DFT results

According to PBEsol, a sheet of Na2ReI3Br3 has a mean distance to the closest neighbouring atom of 2.677 Å, a thickness d from the bottommost to the topmost atom of 3.403 Å, an a-axis length of 7.262 Å, a length of lattice vector b of 7.323 Å, a ⟨d_NN⟩ for I of 2.718 Å and a ⟨d_NN⟩ for Br of 2.522 Å.

At the PBEsol level, a (10-10)-oriented surface of Sn3SSe2 (P-3m1) (10.8 Å film) shows a mean distance to the closest neighbouring atom of 2.755 Å, a film thickness (nucleus to nucleus) of 9.604 Å and a minimum atomic pair distance r_min of 2.687 Å.

According to PBE+D3(BJ), a sheet of CdZnCl4 (C2/m) (2 layers) has a mean distance to the closest neighbouring atom of 2.513 Å, a thickness d from the bottommost to the topmost atom of 8.762 Å and a mean interlayer distance of 5.881 Å.

According to PBE+D3(BJ), a 2D slab of WNbO4 (Cm) (2 layers) has a mean distance to the closest neighbouring atom of 2.035 Å, a thickness d from the bottommost to the topmost atom of 7.354 Å and a mean interlayer distance of 4.956 Å.

According to r2SCAN, a (110)-oriented surface of c-boron nitride (7.7 Å film) has a mean distance to the closest neighbouring atom of 1.511 Å, a film thickness (nucleus to nucleus) of 6.383 Å and a minimum atomic pair distance r_min of 1.454 Å.

At the rev-vdW-DF2 level, a 2D slab of Pb3SiC2 (P3m1) (2 layers) shows a mean distance to the closest neighbouring atom of 2.261 Å, a thickness d from the bottommost to the topmost atom of 21.56 Å and a mean interlayer distance of 12.50 Å.

At the PBEsol level, the (110) surface of CeHfN2 (P4/mmm) (4.8 Å film) shows a mean distance to the closest neighbouring atom of 2.230 Å, a film thickness (nucleus to nucleus) of 2.726 Å and a minimum atomic pair distance r_min of 2.082 Å.

At the PBE level, the (110) surface of L10 NiCu (P4/mmm) (10.6 Å film) shows a mean distance to the closest neighbouring atom of 2.480 Å, a film thickness (nucleus to nucleus) of 8.884 Å and a minimum atomic pair distance r_min of 2.442 Å.

According to PBE, a (11-20)-oriented surface of Ti2PBr (P-6m2) (10.0 Å film) has a mean distance to the closest neighbouring atom of 2.468 Å, a film thickness (nucleus to nucleus) of 9.803 Å and a minimum atomic pair distance r_min of 2.370 Å.

At the r2SCAN level, the (111) surface of antifluorite Rb2S (Fm-3m) (13.6 Å film) shows a mean distance to the closest neighbouring atom of 3.363 Å, a film thickness (nucleus to nucleus) of 11.23 Å and a minimum atomic pair distance r_min of 3.361 Å.

According to PBE+D3(BJ), a sheet of 1T-SnSe2 (P-3m1) (2 layers) has a mean distance to the closest neighbouring atom of 2.730 Å, a thickness d from the bottommost to the topmost atom of 9.197 Å and a mean interlayer distance of 6.001 Å.

At the PBEsol level, a (100) film of HfO2 (about 7 Å thick, with S for the outermost O) shows a mean distance to the closest neighbouring atom of 2.173 Å, a thickness d from the bottommost to the topmost atom of 7.322 Å and a nearest-neighbour separation between a substitutional atom and the host film of 2.510 Å.

At the PBE level, the (11-20) surface of GaAlSb2 (R3m) (6.6 Å film) shows a mean distance to the closest neighbouring atom of 2.685 Å, a film thickness (nucleus to nucleus) of 4.913 Å and a minimum atomic pair distance r_min of 2.672 Å.

According to PBEsol, a (110)-oriented surface of niobium arsenide (I4_1md) (6.1 Å film) has a mean distance to the closest neighbouring atom of 2.546 Å, a film thickness (nucleus to nucleus) of 5.007 Å and a minimum atomic pair distance r_min of 2.442 Å.

At the PBEsol level, a (001)-oriented surface of tetragonal tungsten disilicide (15.6 Å film) shows a mean distance to the closest neighbouring atom of 2.569 Å, a film thickness (nucleus to nucleus) of 14.21 Å and a minimum atomic pair distance r_min of 2.533 Å.

According to LDA, a (10-10)-oriented surface of InAl5Sb6 (P31m) (19.6 Å film) has a mean distance to the closest neighbouring atom of 2.652 Å, a film thickness (nucleus to nucleus) of 18.21 Å and a minimum atomic pair distance r_min of 2.605 Å.